DFT results

| Formula | Symmetry | Theory | Energy of formation [eV per atom] | lab value |
|---|---|---|---|---|
| rhombohedral AlF<sub>3</sub> | - | r2SCAN | -3.87 | formation enthalpy -1504 kJ/mol (298 K) |
| KAgPdBr6 | P21 | r2SCAN+rVV10 | -0.71 | - |
| PbI2 | P63mc | PBE | -0.67 | PbI2 (trigonal, P-3m1): formation enthalpy -175.5 kJ/mol (298 K) |
| V<sub>14</sub>Se<sub>3</sub>S<sub>25</sub> | #143 | r2SCAN+rVV10 | -1.02 | - |
| In2Te3 | P21/c | r2SCAN+rVV10 | -0.39 | In2Te3 (F-43m): formation enthalpy -47 kcal/mol (298 K) |
| MnCl2 | P2/m | r2SCAN+U | -1.62 | MnCl2 (CdCl2 type, R-3m): formation enthalpy -115.2 kcal/mol (298 K) |
| NaAlH4 | P21/c | HSE06 | -0.15 | NaAlH4 (I41/a): formation enthalpy -115.5 kJ/mol (298 K) |
| NaF | #194 | HSE06 | -2.77 | NaF (villiaumite, Fm-3m): formation enthalpy -576.6 kJ/mol |
| Co(VO)2(PO4)2·4H2O | I4/m | r2SCAN+U | -1.82 | - |
| Rb<sub>2</sub>MnO<sub>3</sub> | #63 | r2SCAN+U | -1.80 | - |
| LaRuAsO | #129 | r2SCAN+rVV10 | -2.11 | - |
| Sr4SiIBr3 | C2/m | r2SCAN | -1.69 | - |